| Crystal | Symmetry | Functional | Result |
|---|---|---|---|
| RbAuH2 | I4/mcm | r2SCAN with spin-orbit coupling | CBM spin splitting (r2SCAN) 0.000 meV; r²SCAN spin-splitting energy ΔE at the VBM 0.000 meV; CBM Rashba splitting parameter calculated with r²SCAN 0.00 eV Å; r2SCAN Rashba coefficient αR at the valence band maximum 0.00 eV Å; valence-band-edge valley splitting calculated with r²SCAN 0.000 meV |
| zinc telluride (ZnTe) | P6422 | r2SCAN with spin-orbit coupling | CBM spin splitting (r2SCAN) 0.000 meV; proportion of spin along one axis at the top of the valence band (r2SCAN meta-GGA) 45 %; r²SCAN spin-splitting energy ΔE at the VBM 121 meV; r2SCAN k-linear spin-splitting coefficient at the CBM 0.05 eV Å; linear-in-k spin-splitting parameter of the valence band edge from r²SCAN 0.45 eV Å |